Simulation summary

- gaseous Ti(C5Me5)H3, name: trihydrido(pentamethylcyclopentadienyl)titanium: ωB97M-V//ωB97X-D3(BJ) ΔE_relax (cation, neutral geometry → rearranged cation geometry) -1.50 eV, ΔE_relax (anion, neutral geometry → anion geometry) -0.35 eV
- clean, distorted cubic TaN(100) surface, C atom (bonded to 2 O and C, and to N of the surface) of intact adsorbed EtCOOH, surface coverage 0.65 nm⁻²: r2SCAN ΔSCF on r2SCAN+rVV10 geometries (remark: not checked against measurements; the thin slab distorts; the surface is metastable, as it has a lower form; the slab is probably too thin, so it may be 0.4 eV off; at best metastable, as a reacted form is lower) C 1s core-level shift vs. C bonded to 2 O and C in gaseous propanoic acid (adsorbate-free surface work function added) -2.75 eV, initial-state part of the C 1s shift (relative to C bonded to 2 O and C in gaseous EtCOOH, after adding the adsorbate-free surface's work function) 0.56 eV, final-state (screening) part of the C 1s shift (relative to C bonded to 2 O and C in gaseous EtCOOH, after adding the adsorbate-free surface's work function) -3.31 eV
- SiCl₂OCH₃* → SiClOCH₃* + Cl* on Si-terminated HfSi(210) (b < c < a): rev-vdW-DF2 (remark: this method missed its lab check) activation barrier relative to the adsorbed reactant 0.05 eV
- amorphous In-Ga-Zn oxide (In:Ga:Zn = 2:1:2), In atom (bonded to 5 O; to 6 O without the defect; 2.73 Å from the defect) at an O vacancy (charge +2; the missing O was bonded to 2 In, 1 Ga and 1 Zn; nearest metals Ga at 1.6 Å, Zn at 1.9 Å, In at 2.5 Å, In at 2.7 Å and In at 3.3 Å): LAK on r2SCAN geometries (remark: such values missed their lab check, which had only other elements; a learned potential made the glass; includes a lasting rearrangement of the glass) ¹¹⁵In quadrupolar coupling constant C_Q -177 MHz
- amorphous InGaZnO₄ quenched at 3 K/ps, O atom (bonded to 2 In, 1 Ga and 1 Zn at 1.86 to 2.30 Å), no defects, quench #6: r2SCAN meta-GGA (remark: such values missed their lab check; a learned potential made the glass) ¹⁷O quadrupolar coupling constant C_Q -3.10 MHz, asymmetry parameter η of the electric field gradient tensor 0.70
- Si₂N₂O (amorphous), reaction Si-O + H2S → Si-SH + H-O of one molecule with one Si-O bond, attack at Si bearing 3 O and 1 N, leaving O 2-fold coordinated by Si with a 120° bond angle, one 1.63 Å bond chosen for low TS and product energies: r2SCAN on r2SCAN+rVV10 geometries (remark: not checked against measurements; a learned potential made the glass) pre-reactive complex energy relative to the separated reactants (free molecule and empty glass) 0.50 eV
- amorphous In-Zn oxide (In:Zn = 1:1), Zn atom (bonded to 5 O; 2.32 Å from the defect) at interstitial H (charge -1; as a hydroxyl; nearest metals In at 2.2 Å, Zn at 2.3 Å, Zn at 2.3 Å, Zn at 2.5 Å and Zn at 2.8 Å): LAK on r2SCAN geometries (remark: such values missed their lab check; a learned potential made the glass; it may ionize in a larger cell; metals trap two of the electrons, and in HSE06 such forms are almost never as stable as charge +1) nuclear quadrupole coupling constant C_Q of ⁶⁷Zn 17.2 MHz
- Zr₂Al₂O₇ (amorphous), one Kr atom, at one cell's bottleneck, in a ring of 2 Al, 3 Zr and 5 O atoms, centred 1.44 Å from the nearest atom of the undisturbed glass, closest contact Kr to O 2.47 Å: r2SCAN on r2SCAN+rVV10 geometries (remark: not checked against measurements; a learned potential made the glass; bonds of the glass change; a lower path may be missing) ETS − E_gas for permeation (TS: highest point of the easiest path through the glass, gas: free-gas reference state) 7.60 eV, diffusion barrier (highest point on the lowest-barrier path through the glass, relative to the lowest-energy site) 4.44 eV
- baddeleyite (zirconium oxide), complex of a chlorine atom occupying an oxygen lattice site and a germanium atom occupying a zirconium lattice site, charge-state-specific ground-state geometry: HSE06 hybrid DFT (remark: not checked against measurements) minimum principal component of the elastic dipole tensor, charge state +1, Fermi level at the valence band maximum (positive for expansion) -2.8 eV, middle eigenvalue of the elastic dipole tensor, charge state +1, EF at the valence band maximum (positive for lattice expansion) 6.6 eV, highest principal component of the elastic dipole tensor, P_max (charge state +1, Fermi level at the valence band maximum, positive for expansion of the host) 20.2 eV
- Ta₂O₅ (amorphous), one Ne atom, at one cell's bottleneck, in a ring of 5 Ta and 5 O atoms, centred 1.79 Å from the nearest atom of the undisturbed glass, closest contact Ne to O 2.19 Å: r2SCAN on r2SCAN+rVV10 geometries (remark: not checked against measurements; a learned potential made the glass) ETS − E_gas for permeation (TS: highest point of the easiest path through the glass, gas: free-gas reference state) 2.11 eV, diffusion barrier (highest point on the lowest-barrier path through the glass, relative to the lowest-energy site) 1.95 eV
- H_i close to the Si(001)–Si₃N₄ boundary, amorphous Si₃N₄ layer, 0.4 Å away from interface 1, bonded to 1 nitrogen when the charge is +1 and to 1 silicon when it is -1: HISS (remark: one site in one model; a metastable level in HSE06; its rebonding leaves an atom further out short of a bond; the same calculation in HSE06 missed its lab check) trap energy ET − EV for the 0/-1 transition, referenced to the Si valence band 0.65 eV
- amorphous In-Ga-Zn oxide (In:Ga:Zn = 1:4:1), Ga atom (bonded to 5 O; to 4 O without the defect; 1.63 Å from the defect) at an O vacancy (charge +2; the missing O was bonded to 2 Ga and 1 Zn; nearest metals Ga at 1.6 Å, Ga at 2.4 Å, Zn at 2.7 Å, Ga at 3.0 Å and Ga at 3.5 Å): LAK on r2SCAN geometries (remark: such values missed their lab check; a learned potential made the glass; includes a lasting rearrangement of the glass) C_Q(⁷¹Ga) 9.5 MHz
- reaction Ni(CH2CHCH2)Cp(g) + 77/10 O2(g) → Ni(s) + 37/5 CO2(g) + 3/5 CO(g) + 5 H2(g): rev-vdW-DF2 (remark: this method missed its lab check, putting depositions too far uphill) ΔEel for the reaction -30.83 eV, free energy change of the reaction at 200 °C, 1 bar of each gas -33.68 eV, free energy change of the reaction at 300 °C, 1 bar of each gas -34.14 eV, free energy change of the reaction at 400 °C, 1 bar of each gas -34.61 eV
- a-InGaZnO (In:Ga:Zn = 10:1:1), In atom (bonded to 5 O and 1 H; to 6 O without the defect; 2.17 Å from the defect) at an O vacancy holding two H (charge 0; as two H on metals; the missing O was bonded to 3 In and 1 Ga; nearest metals Ga at 1.8 Å, In at 2.3 Å, In at 2.4 Å, In at 2.5 Å and In at 3.6 Å): r2SCAN meta-GGA (remark: such values missed their lab check, which had only other elements; a learned potential made the glass; includes a lasting rearrangement of the glass) ¹¹⁵In quadrupolar coupling constant C_Q -178 MHz, asymmetry parameter η of the electric field gradient tensor 0.86
- 4H-silicon carbide in P6₃mc, complex of a carbon interstitial and oxygen at an interstitial site, 4H polytype, charge -2, C1 symmetry, local vibrational mode: the 2nd highest of 4 found about its light atoms: r2SCAN meta-GGA mode kinetic energy fraction on the defect C 0.38, fraction of the mode's kinetic energy on one C atom 1.47 Å from the defect C atom 0.38, mode kinetic energy fraction on the defect O 0.06, mode KE fraction on one Si (1.74 Å from defect C) 0.06, angle between the c axis and the displacement of the defect C atom 50 deg
- wet-etch step in which H₃PO₄ in water breaks the Ge-O bond of the SiGe cluster model Ge(SiH₃)₃-OH, direct mechanism with no adduct intermediate, 3 additional explicit waters, etchant concentration 1 mol/L: LC-ωPBE-D3(BJ)/SMD//B3LYP-D4 (remark: this method missed its lab check) Gibbs free energy of association of the separated reactants into the reactant complex at 25 °C 13.1 kJ mol⁻¹, ΔGTS vs. isolated reactants (Ge–O formation + Ge–O scission + 2 H transfers, T = 25 °C) 45.9 kJ mol⁻¹, G(product complex) − G(separated reactants) at 25 °C -5.9 kJ mol⁻¹